First-principles data

DFT (PBEsol) gives Ca2Mg2Ag3Au5In4 [Cm] an average nearest-neighbor distance around Au (CN = 11) of 3.043 Å and an average nearest-neighbor distance around Ag (CN = 11) of 3.019 Å.